1. gas-phase dissociative ionization e⁻ + SiMe2(iPr) → SiMe(iPr) + CH3⁺ + 2 e⁻: B2GP-PLYP-D3(BJ)//ωB97X-D3(BJ) (remark: not checked against measurements) 0 K thermochemical threshold energy 12.48 eV